Computed values

HSE06 on r2SCAN geometries gives an O atom (of a hydroxyl; neighbours In at 2.13 Å (which has 5 O), In at 2.17 Å (6 O); H at 0.985 Å; 0.98 Å from the defect) at an O vacancy holding two H (charge 0; as one H on metal and a hydroxyl; the missing O was bonded to 3 In; nearest metals In at 2.0 Å, In at 2.1 Å, In at 2.3 Å, Zn at 3.0 Å and Zn at 3.2 Å) in amorphous-phase InGaZnO4 (remark: such values missed their lab check; a learned potential made the glass; it may ionize in a larger cell; includes a lasting rearrangement of the glass; the sign means little, as η is near 1) a ¹⁷O NMR quadrupolar coupling parameter C_Q of -4.31 MHz and a ηQ of 0.96.